## BaO8P2Zr (space group P-3m1)
r2SCAN meta-GGA results
VB1–VB2 splitting: 0.00 eV

## CrHgO8Se2 (space group C2/m)
r2SCAN shifted to the HSE06 gap results
calculated absorption onset energy minus bandgap: 0.34 eV
absorption threshold for vertical transitions at α = 10 μm⁻¹: 1.56 eV
direct absorption coefficient at 589 nm: 0.00 per μm
ideal solar cell efficiency η (thickness L = 0.5 μm, direct absorption): 14.6 %

## B2Co7U3 (space group P6_3/mmc)
r2SCAN meta-GGA results
number of electrons in occupied 6d states per U atom: 3.1
normalized first moment of the occupied U 6d projected density of states about EF: -3.21 eV
number of electrons in occupied 5f states per U atom: 2.9
normalized first moment of the occupied U 5f projected density of states about EF: -1.34 eV
number of electrons in occupied 3d states per Co atom: 7.8
normalized first moment of the occupied Co 3d projected density of states about EF: -2.34 eV

## Br12Pb5Sr (space group C2/m)
r2SCAN+rVV10 shifted to the HSE06 gap results
refractive index extrapolated to infinite wavelength: 2.11
electronic part of the relative permittivity (εel): 4.47
RI at 589 nm: 2.21
zero-frequency electronic birefringence Δn(0): 0.088
birefringence value (Δn) at λ = 589 nm: 0.100
V-number: 17

## CaCo2CuF8 (space group Cmmm)
r2SCAN+U results
energy separation to the next valence band of the same spin: 0.29 eV

## InMnSe3Y (space group P2_1/m)
r2SCAN+rVV10 results
In-site Vzz: 3.71 ×10²¹ V/m²
ηQ(In): 0.53
size of the In NMR quadrupolar coupling CQ: 69.2 MHz
highest In NQR frequency: 11.3 MHz

## LiNiN (space group Pmc21)
r2SCAN meta-GGA results
dNN(Ni–N): 1.71 Å
dNN(Li–N): 2.08 Å

## MgO7P2V (space group P2_1/c)
r2SCAN+U results
size of the V NMR quadrupolar coupling CQ: 2.03 MHz
highest V NQR frequency: 0.398 MHz

## CaAcZnGa (space group F-43m)
r2SCAN meta-GGA results
ε2^inter(0.5 eV): 44
ε2^inter(0.75 eV): 52
ε2^inter(1 eV): 29
ε2^inter(1.25 eV): 19
ε2^inter(1.5 eV): 23
ε2^inter(2 eV): 27

## CsBiGeO4 (space group P21/m)
r2SCAN meta-GGA results
size of the Bi NMR quadrupolar coupling CQ: 420 MHz
highest Bi NQR frequency: 70.0 MHz
Ge-site Vzz: -7.13 ×10²¹ V/m²
ηQ(Ge): 0.09
size of the Ge NMR quadrupolar coupling CQ: 33.8 MHz
highest Ge NQR frequency: 5.63 MHz

## Cl6NaPuTl (space group P-31c)
HSE06 hybrid DFT results
calculated electronic band gap: 1.85 eV

## CoHfLiSn (space group F-43m)
r2SCAN shifted to the HSE06 gap results
direct absorption coefficient at 589 nm: 0.00 per μm
ideal solar cell efficiency η (thickness L = 0.5 μm, direct absorption): 13.5 %